DFT results

HISS predicts that Au on Hf's site in monoclinic HfO2 (space group P21/c) (net spin 1 μB at charge 0 and 0 μB at charge -1) (remark: one charge is never the lowest (negative U); the host also self-traps holes; from an extrapolated curve; such barriers missed their lab check, and real ones can be far lower) has a height of the crossing point above the initial-state minimum in the configuration coordinate diagram, hole capture at q = -1 of 0.01 eV.
HISS + transition-state theory with r2SCAN prefactors gives oxygen vacancy in low-density amorphous InGaZnO₄ (5.24 g/cm³) (structure 1, 168 atoms per cell) (remark: a learned potential made the glass; not checked against measurements; corrected for the glass's own relaxation) a log10 D (cm²/s) at 100 °C, q = +2 of -22.7, a log10 D (cm²/s) at 200 °C, q = +2 of -18.3, a log10 D (cm²/s) at 300 °C, q = +2 of -15.4 and a log10 D (cm²/s) at 400 °C, q = +2 of -13.4.
HSE06-D3(BJ)//r2SCAN+rVV10 with a ωB97M-V cluster correction gives the etch step (*Si)SiBr3 + *Si-Br → *Si-*Si + SiBr4(g), where the two that stay were already bonded before the step (SiBr4 leaving, with a neighbour's Br; once the site has reacted with 2 HBr) on silicon (100)-(2×1) with a single bromine on each dimer atom (surface unit cell of 1.18 nm²) (remark: r2SCAN+rVV10 missed its lab check on desorption; includes the strain of a crowded layer) an energy change of reaction through to fully separated products of 0.96 eV and an energy of the desorbed gaseous product relative to its adsorbed state of 0.76 eV.
PBE0-D3(BJ)//ωB97X-D3(BJ) predicts that the reactant complex of the gas-phase reaction Hf(CH3)2Cp2 + HOSiH2OSiH2OH → Hf(OSiH2OSiH2OH)(CH3)2Cp + CpH (singlet; second reactant: a molecular model of a pair of neighbouring silanols; surface modeled: silica) (remark: not checked against measurements) has a H(298 K) − ΣH(free reactants, 298 K) of -31.7 kJ mol⁻¹.
ωB97M-V//r2SCAN+rVV10 gives (cyclopentadienyl)tris(dimethylamido)hafnium adsorbed on a full inhibitor layer of 2,2,6,6-tetramethyl-3,5-heptanedione (enol) (bound by Hthd + NH2* → C11H19O2* + NH3; 1.7 per nm²) on amorphous Si₃N₄ with 4.3×10¹⁴ cm⁻² NH₂ and 4.3×10¹⁴ cm⁻² NH (1.16 nm² surface unit cell) (remark: not checked against measurements; one patch of a glass that a learned potential made; the slab has a lower form) a molecular ΔE_ads (negative for binding) of -0.86 eV.
scalar-relativistic r2SCAN gives the isolated neutral He–Ge diatomic system (lowest state found, V(r)/(Z_1Z_2e²/4πε_0r)) (remark: not checked against measurements) a screening function at an interatomic distance of 2.2 Å of 0.000236 and a screening function at an interatomic distance of 2.4 Å of 0.000112.
HSE06 hybrid DFT gives Ta on Si's site in 4H-SiC (space group P63mc) (in its lowest form at each charge) (remark: not checked against measurements) a formation energy change ΔE_form at the VBM for defect charge +1 and a -1.5% hydrostatic change in cell volume of 160 meV, a formation energy change ΔE_form at the VBM for defect charge +1 and a +1.5% hydrostatic change in cell volume of -154 meV, a ΔE_form (-2% biaxial strain, (001) plane, q = +1, EF at VBM) of 539 meV, a ΔE_form (+2% biaxial strain, (001) plane, q = +1, EF at VBM) of -380 meV, a change in defect formation energy at -1% strain under uniaxial stress along [100] for charge state +1, most favorable orientation, Fermi level at the VBM of 157 meV and a change in defect formation energy at +1% strain under uniaxial stress along [100] for charge state +1, most favorable orientation, Fermi level at the VBM of -60 meV.
r2SCAN meta-GGA predicts that a La-on-Zr substitution next to interstitial H in monoclinic ZrO₂ (charge -2, C1 symmetry, atom: the defect's H, with 2 Zr, 4 O and 1 La as neighbours) has an Einstein frequency along the stiffest axis (all other atoms fixed) of 1289 1/cm, a middle principal Einstein frequency of the atom with the rest of the lattice held fixed of 1193 1/cm and a single-atom vibrational frequency in the softest direction with all other atoms frozen of 896 1/cm.
r2SCAN+rVV10//rev-vdW-DF2 gives the CH₃CH + O → CH₂CH + OH reaction with all species adsorbed on Ru(0001) (remark: the same calculation in rev-vdW-DF2 missed its lab check) an ETS − EIS, with the reactants adsorbed separately as the initial state of 1.46 eV.
rev-vdW-DF2 predicts that the surface dissociation step AlH₂F* + * → AlH₂* + F* on Al/Ni-terminated NiAl(110) (remark: this method puts whole depositions too far uphill) has a surface reaction energy ΔE, each adsorbate in its own cell of 0.81 eV.
dielectric-dependent range-separated hybrid r2SCAN gives Zr interstitial inside the layer of free-standing monolayer 1T-ZrS₂ (remark: a further charge may be stable) a most stable charge state for EF at midgap of 2 e, a maximum stable defect charge q_max of 2 e and a lowest accessible stable charge state q of 0.00 e.
HSE06 hybrid DFT gives wurtzite GaN co-doped with Li (2.08% of cation sites) and Ti (4.17% of cation sites) (single-domain, fully relaxed Ga₄₅Ti₂LiN₄₈ supercell, one special quasi-random structure) (remark: not checked against measurements) a stress-form piezoelectric constant (e33) of 0.80 C/m², a stress-form piezoelectric constant (e31) of -0.40 C/m², a stress-form piezoelectric constant (e15) of -0.27 C/m² and an e31,f piezoelectric coefficient of a substrate-clamped film of -0.61 C/m².
DFT (PBEsol) gives Fe-doped polar orthorhombic HfO₂ (Pca2₁) with Fe on 18.8% of cation sites and charge-compensating vacancies on 4.69% of O sites (zero stress, single Hf₂₆Fe₆O₆₁ SQS, homogeneous polarization switching via Pbcm, O ions crossing the cation planes) (remark: the same calculation in r2SCAN+rVV10 missed its lab check; an electronic state is unsure; real films switch at far lower fields) an Ec,int from the path's maximum slope, forward direction of 19.0 MV/cm and a backward intrinsic coercive field (maximum-slope estimate from the switching path) of 22.6 MV/cm.
r2SCAN meta-GGA gives SiGe (F-43m) with a substitutional nitrogen concentration of 1.5×10²¹ cm⁻³ (6.25% of the silicon sublattice) (ordered alloy, periodic dopants in charge state q = 0, undoped lattice parameters from r2SCAN, w/o SOC) (remark: not checked against measurements; the conduction band edge is ill-defined) a shift of the lowest split CBM level upon doping of -0.376 eV, an unfolding weight of the lowest-energy CBM sublevel of 25 %, a shift of the second-lowest split CBM level upon doping of 0.147 eV and a spectral weight (split conduction band edge, 2nd-lowest level) of 69 %.
r2SCAN with semicore states predicts that an O atom (bonded to 2 In and 1 Ga at 1.84 to 2.36 Å) in amorphous In-Ga-Zn oxide (In:Ga:Zn = 5:1:6) (defect-free, quenched sample 3) (remark: such values missed their lab check; a learned potential made the glass) has a ¹⁷O QCC (C_Q) of 4.73 MHz.
r2SCAN+rVV10 gives the etch step (*O)2SiF2 + H2O(g) → (*O)SiF2(OH) + *OH (H2O breaking the Si-O back bond; once the site has reacted with 1 HF) on amorphous SiO2 with 4.1 OH per nm² (at a site where one Si atom starts bonded to F at 1.57, F at 1.58, O at 1.59, O at 1.61 Å, 1.45 nm² cell) (remark: one patch of a glass that a learned potential made; one site of one small amorphous model; the surface is metastable, as it has a lower form) a transition-state Bader charge of the reacting Si atom of 3.37 e and a transition-state Bader charge of the reacting H atom of 0.67 e.
r2SCAN-D4/SMD//B3LYP-D4 with no outer waters predicts that the aqueous equilibrium [Zr(OH)2(H2O)6]²⁺ + NH3 ⇌ [Zr(NH3)(OH)2(H2O)5]²⁺ + H2O (remark: not checked against measurements, and ωB97M-V/SMD's mean absolute error on binding constants is 8.1 log units) has a log K at 25 °C of 2.8.
r2SCAN+rVV10 predicts that AlMe3 adsorbed on hydroxylated β-Ga2O3(010), with 5.8 terminal OH and 5.8 bridging OH per nm² (non-dissociative adsorption, θ = 0.73 nm⁻²) (remark: not checked against measurements; counts from the monomer, though the vapour can be largely dimers; at best metastable, as a reacted form is lower in r2SCAN+rVV10) has an adsorption energy (negative if bound) of -1.57 eV.
r2SCAN meta-GGA gives Ta on Ti's site next to a vacancy of Ti in C54 TiSi2 (space group Fddd) (in the lowest form on its migration path) (remark: a rival form or path lies close; not checked against measurements) a lowest eigenvalue of the elastic dipole tensor (positive for lattice expansion) of -4.3 eV, a P2, elastic dipole tensor eigenvalue with P1 ≤ P2 ≤ P3 (positive for expansion) of -1.2 eV and a largest principal value of the elastic dipole tensor (positive for lattice expansion) of -0.8 eV.
r2SCAN meta-GGA gives an O atom (bonded to 3 In; 2.77 Å from the defect) at interstitial H (charge -1; as H on metal; nearest metals In at 1.8 Å, In at 2.7 Å, In at 2.7 Å, In at 3.1 Å and In at 3.1 Å) in amorphous In-Ga-Zn-O (In:Ga:Zn = 10:1:1) (remark: such values missed their lab check; a learned potential made the glass; usually not the lowest form at this charge) a ¹⁷O QCC (C_Q) of 4.87 MHz and a ηQ of 0.82.
r2SCAN+rVV10//rev-vdW-DF2 predicts that CH₂OH* → CH₂* + OH* on Al/Ir-terminated IrAl(110) (remark: the same calculation in rev-vdW-DF2 missed its lab check) has an ETS − EIS, with the adsorbed reactant as initial state of 0.45 eV.
ωB97M-V//ωB97X-D3(BJ) predicts that the gas-phase dissociative ionization e⁻ + Ta(NtBu)(NH2)3 → Ta(NtBu)(NH2)2 + NH2⁺ + 2 e⁻ (remark: not checked against measurements) has a thermochemical threshold Eth(0 K) of 15.54 eV.
r2SCAN meta-GGA predicts that the 104° asymmetric (2 3̄ 5)/(1̄ 0 1̄) grain boundary in NiSi (structure type MnP) decorated with O interstitials (number 3 of 156 candidate sites, most stable first, ranked by a machine-learned force field, solute areal density 0.79 nm⁻²) (remark: not checked against measurements; the solute changed the boundary's structure; may depend on the cell's size) has a segregation energy (segregated site minus most favorable site in bulk NiSi) of -1.90 eV.
ωB97X-D3(BJ) predicts that the transition state of the gas-phase protolysis MoCp(CO)2(NO) + HCl → MoCl(CO)2(NO) + CpH (on the singlet potential energy surface) has a length of the forming H–C bond of 1.33 angstrom and a Mayer bond order of the incipient H···C bond of 0.46.
r2SCAN meta-GGA predicts that an In atom (neighbours O at 2.13, 2.13, 2.20, 2.21, 2.21 and 2.38 Å; nearest metal Zn at 2.94 Å; 4.74 Å from the defect) at an O vacancy (charge +1; the missing O was bonded to 1 Ga and 2 Zn; nearest metals Ga at 1.8 Å, Zn at 2.0 Å, Zn at 2.4 Å, Zn at 3.5 Å and Zn at 3.7 Å) in amorphous In-Ga-Zn-O (In:Ga:Zn = 1:1:2) (remark: not checked against measurements; a learned potential made the glass; this method's Ga and In couplings were 30 to 70% too small in two measured radicals; the isotropic part lacks core polarization; this form is never the stable one in HSE06) has a ¹¹⁵In hyperfine tensor average (Axx + Ayy + Azz)/3 of 87.9 MHz, an A_min(¹¹⁵In) (hyperfine principal value of smallest magnitude) of 83.8 MHz, a principal value of A(¹¹⁵In) with the second-largest magnitude of 84.3 MHz and a strongest principal hyperfine coupling to the indium-115 nucleus of 95.5 MHz.
r2SCAN+rVV10 on rescaled rev-vdW-DF2 geometries predicts that Ru in place of one Al atom 2.5 Å below the Al/Sc-terminated Al3Sc(111) surface (remark: the same calculation in rev-vdW-DF2 missed its lab check on pure metals) has a substitution energy of Ru for Al relative to bulk Ru and bulk Al of -0.10 eV and an energy of segregation from the corresponding site 4.9 Å deep to this site (negative if favorable) of 0.04 eV.
r2SCAN meta-GGA predicts that GaN (space group P6₃mc) (wurtzite phase, under uniaxial compressive stress in the [21̄1̄0] direction) (remark: past the first instability in r2SCAN) has a lateral strain in the [0001] direction at 26.8% axial compression of 4.7 % and a lateral strain in the [0001] direction at 27.4% axial compression of 5.4 %.
HSE06 hybrid DFT gives interstitial H near the interface of nitrided SiO2 on the polar faces of 4H-SiC (4.9 Å into the 4H-SiC from interface 1, the Si face, (0001), of 4H-SiC against nitrided SiO2, bonded to 1 C + 1 Si at charge +1, bonded to 2 Si at charge -1) (remark: one site in one model; a metastable level; this method missed its lab check) an Et − Ev (+1/0), 4H-SiC of 2.76 eV, a depth of the +1/0 charge transition level below the conduction band edge of 4H-SiC of 0.37 eV, a +1/0 trap level above the valence band edge of amorphous SiO₂ of 5.26 eV and an Ec − E(+1/0), amorphous SiO₂ of 2.21 eV.
PBE0-D3(BJ)//ωB97X-D3(BJ) predicts that gaseous SF2 (name: sulfur difluoride) (remark: this method's mean absolute error is over its lab check's limit) has an adiabatic electron affinity (AEA) of 1.58 eV.
r2SCAN-D4//ωB97X-D3(BJ) predicts that the reaction TiCl(OH)₃(g) + e⁻ → Ti(OH)₃⁺(g) + Cl⁻(g) + e⁻ (remark: not checked against measurements) has a thermochemical threshold Eth(0 K) of 8.06 eV.
ωB97M-V/SMD//B3LYP-D4 predicts that the aqueous cleavage of the Si-N bond of Si(NH2)2-NH in the ring Si(NH2)2NH(SiH2NH)2 (a cluster model of silicon nitride) by F⁻ (3 further explicit waters, etchant at 1 mol/L, associative path) (remark: this method missed its lab check; the change with temperature is unreliable; ωB97M-V's Si-N barriers are far below those from measured etch rates) has an activation free energy at 80 °C (largest rise from the reactants or any earlier minimum) of 91.2 kJ mol⁻¹ and a log10 of the pseudo-first-order Eyring rate constant per bond in s⁻¹ at 80 °C and 1 mol/L etchant of -0.6.
harmonic transition-state theory on RPBE//rev-vdW-DF2 predicts that the dissociation of adsorbed CH₃CH₂C(O)CHCHCHCH into adsorbed CH₃CHC(O)CHCHCHCH and H on Ni(111) has a 200 °C forward rate constant, log10(k/s⁻¹) of 8.0, a 300 °C forward rate constant, log10(k/s⁻¹) of 8.8 and a 400 °C forward rate constant, log10(k/s⁻¹) of 9.4.